Simulation summary

Crystal & Case & Theory & Remark & Result \\
\hline
clean (0001) surface of ruthenium & reaction Ru(EtCp)(dmpd) → C14H19Ru* + H* (by C-H scission; Ru(EtCp)(dmpd) = (2,4-dimethylpentadienyl)(ethylcyclopentadienyl)ruthenium) at a full inhibitor layer of acetic acid (bound by AcOH → C2H3O2* + ½ H2; 7.6 per nm²), supercell area 1.57 nm², p_gas = 10 Pa & transition-state theory on optB88-vdW//r²SCAN+rVV10 & not checked against measurements; from a constrained structure, not a true saddle; the final products' energy is unknown; the inhibitors move aside, over an unknown barrier; with estimated vibrations & base-10 logarithm of the per-site net rate in s⁻¹ at 150 °C, assuming no competing reactions -38.9; base-10 logarithm of the per-site net rate in s⁻¹ at 250 °C, assuming no competing reactions -31.7; base-10 logarithm of the per-site net rate in s⁻¹ at 350 °C, assuming no competing reactions -26.8 \\
amorphous InGaZnO4 (cooled at 270 K/ps) & Ga atom (bonded to 4 O; 3.48 Å from the defect) at an O vacancy holding one H (charge -1; as H on metal; the missing O was bonded to 2 In and 2 Ga; nearest metals Ga at 1.8 Å, Ga at 2.3 Å, In at 2.5 Å, Zn at 3.4 Å and In at 3.5 Å) & HSE06 on r²SCAN geometries & such values missed their lab check; a learned potential made the glass; the structure isn't a minimum in HSE06; it may ionize in a larger cell; metals trap two of the electrons, and in HSE06 such forms are almost never as stable as charge +1; includes a lasting rearrangement of the glass & nuclear quadrupole coupling constant C_Q of ⁷¹Ga 21.9 MHz \\